## Zn$_{3}$Al [P-6m2]
WC results
D(E) averaged from about 0.2 eV below to about 0.2 eV above E$_{F}$: 0.374 states/eV per atom

## SrMgIrGa [R3m], in the unit cell of SrMgNiGa
HSE12 results
remark: doubtful
average v$_{F}$: 5.493 10⁵ m/s

## SrLaInSn [F-43m]
PET-OMat-S (machine-learned potential) results
G$_{Hill}$: 8.88 GPa
Hill Young's modulus E$_{H}$: 24.69 GPa
single-crystal elastic constant C11: 37.98 GPa
single-crystal elastic constant C12: 37.54 GPa
single-crystal elastic constant C44: 28.52 GPa
VRH Poisson's ratio: 0.391

## Sc$_{2}$InYN$_{4}$ [Cmmm]
DFT-r2SCAN results
E$_{form}$: -1.54 eV/atom

## SrZn$_{2}$Pd$_{3}$ [P6/mmm]
DFT-HSE06 results
elastic Debye temperature θ$_{D}$: 297.6 K

## Co$_{5}$Al$_{4}$Ge [P4/mmm], ε_[001] = -0.5%, uniaxial
MACE-MPA-0 (machine-learned potential) results
strain energy: 0.185 meV atom⁻¹
stress along the uniaxial loading direction (positive for tension): -1.049 GPa

## L12 trinickel aluminide, biaxially strained by +1.6% in the (001) plane
MACE-MPA-0 (machine-learned potential) results
strain energy: 2.435 meV atom⁻¹
mean in-plane normal stress in the tension-positive convention: 2.118 GPa

## In$_{3}$S$_{2}$ [R-3m]
PET-OMat-S (machine-learned potential) results
lowest zone-centre optic mode frequency (negative when imaginary): 37.05 1/cm

## Cs$_{2}$MoOBr$_{5}$ [I4mm]
AM05 results
harmonic mean of the directional hole effective masses: 2.311 m0
highest spin moment of any atom: 0.829 μB

## B$_{2}$Ga$_{2}$Al$_{3}$As$_{7}$ [R3m]
DFT-r2SCAN results
atomic volume: 20.3 Å³/atom

## TiZnGe [P-6m2]
HSEsol results
lowest zone-centre optic mode frequency (negative when imaginary): 61.88 1/cm

## niobium digermanide (NbGe$_{2}$) [I4/mmm]
DFT-PBEsol results
bulk modulus: 155 GPa

## ordered BeZn$_{1.5}$Cd$_{0.5}$SeTe$_{2}$ [C2]
DFT-r2SCAN results
remark: without LO-TO splitting
maximum zone-center phonon frequency (no LO-TO splitting): 458 1/cm

## Pb$_{3}$S$_{2}$Se [C2/c]
TM results
theoretical minimum vertical band gap: 0.447 eV

## ordered In$_{0.5}$Al$_{0.5}$P$_{0.5}$As$_{0.5}$ [R3m]
PET-MAD-S 1.6 (machine-learned potential) results
atomic volume: 24.3 Å³/atom

## SrAuAs [P6$_{3}$/mmc]
DFT-r2SCAN results
ρ$_{calc}$: 8.028 g/cm³
average nearest-neighbor distance: 2.846 Å
lattice parameter a: 4.489 Å
unit cell dimension c: 8.522 Å
average Au-site bond length (3 nearest neighbors): 2.592 Å

## zinc telluride (ZnTe) [P6$_{4}$22]
r2SCANh results
theoretical minimum vertical band gap: 1.557 eV
experiment: ZnTe (zincblende, F-43m): band gap = 2.28 eV (300 K)

## HfSn$_{2}$S$_{4}$Se$_{2}$ [P-3m1]
HSE12s results
theoretical minimum vertical band gap: 2.007 eV

## Al$_{3}$Ge [Pm-3m]
DFT-r2SCAN results
remark: doubtful
room-temperature resistivity: 6.3 μΩ-cm

## Ti$_{3}$Cu$_{2}$ [I4/mmm], under 2 GPa
DFT-r2SCAN results
D(E) averaged from about 0.2 eV below to about 0.2 eV above E$_{F}$: 1.018 states/eV per atom

## HfNb$_{3}$C$_{4}$ [Pm-3m]
r2SCAN+SOC results
theoretical bandgap energy: 0.00 eV

## InGa$_{2}$BAs$_{4}$ [R3m]
HISS results
atomic volume: 21.5 Å³/atom

## Ru$_{2}$CoAl$_{4}$ [R-3m], ε_[11-20] = +2%, uniaxial
DFT-r2SCAN results
remark: without LO-TO splitting
maximum zone-center phonon frequency (no LO-TO splitting): 356 1/cm

## AuAl$_{6}$Si$_{2}$ [P-62m]
DFT-PBEsol results
remark: doubtful
D(E) averaged from about 0.2 eV below to about 0.2 eV above E$_{F}$: 0.344 states/eV per atom

## As3Se2 [R-3m]
DFT-r2SCAN results
remark: doubtful: it relaxed to a cell whose proportions differ from the given one's by over 8%; without LO-TO splitting
maximum zone-center phonon frequency (no LO-TO splitting): 294 1/cm

## Na$_{2}$MgI$_{4}$ [I4/mmm]
DFT-PBEsol results
lowest zone-centre optic mode frequency (negative when imaginary): -65.50 1/cm
average high-frequency dielectric constant: 3.646
n$_{∞}$ (orientational average): 1.909
n$_{e}$ − n$_{o}$: -0.029

## YTaN2 [P63/mmc]
DFT-r2SCAN results
atomic volume: 12.1 Å³/atom

## PtTiCuAl3 [Pmm2]
PET-OMAD-S (machine-learned potential) results
E$_{form}$: -0.45 eV/atom

## TaPt [Cmcm], biaxially strained by -1.5% in the (010) plane
EAM (force field) results
lowest zone-centre optic mode frequency (negative when imaginary): 10.22 1/cm

## ordered Zn$_{0.5}$Hg$_{0.5}$S [Pmn2$_{1}$], biaxially strained by +0.75% in the (001) plane
DFT-r2SCAN results
strain energy: 0.828 meV atom⁻¹
mean in-plane normal stress in the tension-positive convention: 0.793 GPa

## Rb$_{2}$ZnGeSe$_{4}$ [I-42m], biaxially strained by -3% in the (100) plane, cell otherwise fixed
PET-MAD-S 1.6 (machine-learned potential) results
strain energy: 12.42 meV atom⁻¹
mean in-plane normal stress in the tension-positive convention: -2.488 GPa

## sodium azide (NaN$_{3}$) [C2/m]
DFT-HSE06 results
atomic volume: 14.9 Å³/atom